silver permanganate (P2_1/c, No. 14)
functional: r²SCAN
electron DOS effective mass: 3.5 m₀
300 K effective density of conduction-band states NC: 1.6e+20 per cm³
splitting between the lowest and second-lowest conduction bands: 0.00 eV
hole mass: 1.8 m₀
hole density-of-states effective mass: 3.6 m₀
effective density of states for holes at room temperature: 1.7e+20 per cm³